r2SCAN meta-GGA gives an ordered alloy with Se substituting for 1 of 16 Cu atoms in copper (#225) (neutral Cu15Se cell, space group Im-3m) (remark: good to about 1 Å³) a solute-induced change in volume ΔV per atom of selenium, referenced to the pure matrix of 7.8 Å3.